DFT results

* LiTiO2 (I41/amd), (100) surface, 6.1 Å film: DFT-PBE average distance from each atom to its closest neighbor 1.984 Å, extent of the slab's atomic coordinates along the surface normal 4.267 Å, shortest nearest-neighbor distance 1.914 Å
* tetragonal IrRe₃ (#139), (100) facet, 5.8 Å film: DFT-PBEsol average distance from each atom to its closest neighbor 2.651 Å, extent of the slab's atomic coordinates along the surface normal 3.744 Å, shortest nearest-neighbor distance 2.641 Å